First-principles data

crystal & space group & functional & result & measured \\
\hline
TiCrAl & Imma, orthorhombic & PBE & cell volume per atom 15 Å³/atom & - \\
SnF$_2$ & P4$_1$2$_1$2, tetragonal & HSE06 & formation enthalpy -2.3 eV atom⁻¹ & SnF2 (C2/c): formation enthalpy = -648.5 kJ/mol (298.15 K) \\
Re3BC & P63mc & r²SCAN & formation enthalpy -0.2 eV atom⁻¹ & - \\
Mn$_2$Os & I4/mmm, tetragonal & r²SCAN & largest atom-resolved magnetic moment 3.44 μB; magnetization 0.00 T; magnitude of the spin polarization at the Fermi level 0.0 %; ferromagnetic stabilization energy relative to the lowest competing magnetic order -267 meV per magnetic atom & - \\